{"compound": "Zr3Pd12Ag", "space_group": "P4/mmm", "method": "r²SCAN", "ρλ along the worst axis [×10⁻¹⁶ Ω m²]": 42.8}
{"compound": "Sr2Pt3CuSn4", "space_group": "P-4m2", "method": "r²SCAN", "nearest-neighbour bond length d(Cu–Sn) [Å]": 2.66, "nearest-neighbour bond length d(Pt–Sn) [Å]": 2.66, "nearest-neighbour bond length d(Sr–Pt) [Å]": 3.48}
{"compound": "CaRh2Zn2B", "space_group": "P4/mmm, tetragonal", "method": "r²SCAN", "shear elastic modulus [GPa]": 69.0, "modulus of elasticity in tension [GPa]": 175, "Poisson's ratio (μ)": 0.27, "density ρ [g/cm³]": 6.81, "bulk modulus (K) [GPa]": 121, "universal anisotropy index A^U": 0.83}
{"compound": "Na3LiTcO5", "space_group": "P-1, triclinic", "method": "r²SCAN", "conduction-band density-of-states effective mass [m_0]": 11, "N_C (300 K) [cm^-3]": 9.5e+20, "energy of the next same-spin conduction band above the lowest conduction band [eV]": 0.02, "m_h* [m_0]": 36, "DOS effective mass m*_DOS (holes) [m_0]": 16, "valence band effective density of states N_v at 300 K [cm^-3]": 1.7e+21}
{"compound": "VW2Te2Se4", "space_group": "P3m1, trigonal", "method": "r2SCAN+rVV10", "relative change in magnetic moment per unit volumetric strain, (dM/M)/(dV/V)": 0.66, "bulk modulus (K) [GPa]": 32.4}
{"compound": "C15H15NO", "space_group": "P21, monoclinic", "method": "r2SCAN+rVV10", "principal EFG component V_zz at the O site [×10²¹ V/m²]": 16.2, "asymmetry parameter of the electric field gradient at O": 0.96, "modulus of the oxygen nuclear quadrupole coupling e²Qq/h [MHz]": 10.0, "highest nuclear quadrupole resonance frequency of oxygen [MHz]": 2.67, "principal EFG component V_zz at the N site [×10²¹ V/m²]": -6.74, "asymmetry parameter of the electric field gradient at N": 0.79}
{"compound": "RbLiPdCl6", "space_group": "P312", "method": "r2SCAN+rVV10", "formation energy relative to the convex hull [meV/atom]": 77, "cohesive energy [eV per atom]": 2.97, "density ρ [g/cm³]": 2.76}
{"compound": "KLiInF5", "space_group": "C2/c, monoclinic", "method": "r²SCAN", "2p-projected electron count per F site in the occupied bands": 5.7, "mean energy of the filled fluorine 2p states measured from the valence band edge [eV]": -0.94}
{"compound": "C6H22Cl4N2Sn", "space_group": "P-1, triclinic", "method": "r2SCAN+rVV10", "conduction-band density-of-states effective mass [m_0]": 1.0, "N_C (300 K) [cm^-3]": 2.6e+19, "energy separation between the two lowest conduction bands [eV]": 1.22, "m_h* [m_0]": 5.6, "DOS effective mass m*_DOS (holes) [m_0]": 8.6, "valence band effective density of states N_v at 300 K [cm^-3]": 6.3e+20}
{"compound": "Na2LiInI4", "space_group": "Cmcm, orthorhombic", "method": "r2SCAN+rVV10", "mean Bader charge on sodium atoms [e]": 0.87, "mean Bader charge on lithium atoms [e]": 0.89, "mean Bader charge on indium atoms [e]": 0.67, "mean Bader charge on iodine atoms [e]": -0.82}
{"compound": "Na2Si2O5", "space_group": "Pna21", "method": "HSE", "calculated lowest direct bandgap [eV]": 6.39, "calculated E_g^SOC [eV]": 6.36}
{"compound": "Y3RhGa3Si2", "space_group": "P-62m", "method": "r²SCAN", "imaginary part of the interband dielectric function at 0.5 eV": 18, "imaginary part of the interband dielectric function at 0.75 eV": 13, "imaginary part of the interband dielectric function at 1 eV": 12, "imaginary part of the interband dielectric function at 1.25 eV": 19, "imaginary part of the interband dielectric function at 1.5 eV": 21, "imaginary part of the interband dielectric function at 2 eV": 21}
{"compound": "La3Pt4P4", "space_group": "Immm, orthorhombic", "method": "r²SCAN", "La 5d projected DOS at the Fermi level (states/eV per La atom)": 0.40, "La 4f projected DOS at the Fermi level (states/eV per La atom)": 0.060, "Pt 5d projected DOS at the Fermi level (states/eV per Pt atom)": 0.27, "P 3p projected DOS at the Fermi level (states/eV per P atom)": 0.18}
{"compound": "Y2Rh4In3", "space_group": "Cmce, orthorhombic", "method": "r²SCAN", "plasma frequency [eV]": 2.56, "v_F,rms [×10⁵ m/s]": 3.23, "λ × ρ_0 [×10⁻¹⁶ Ω m²]": 26.5, "lowest plasma frequency ω_p [eV]": 2.23, "maximum Drude plasma frequency [eV]": 2.88, "ρλ along the most favorable axis [×10⁻¹⁶ Ω m²]": 22.3}
{"compound": "Bi2CuMnSe5", "space_group": "Cmc21", "method": "r2SCAN+rVV10", "electronic DOS at the Fermi energy [per eV per atom]": 0.34}
{"compound": "Ti5Ir4Ga", "space_group": "P4/mmm", "method": "r²SCAN", "3d-projected electron count per Ti site in the occupied bands": 2.9, "E_F-referenced center of mass of the occupied Ti 3d partial DOS [eV]": -2.78, "5d-projected electron count per Ir site in the occupied bands": 8.0, "E_F-referenced center of mass of the occupied Ir 5d partial DOS [eV]": -3.76, "4s-projected electron count per Ga site in the occupied bands": 1.2, "E_F-referenced center of mass of the occupied Ga 4s partial DOS [eV]": -7.55}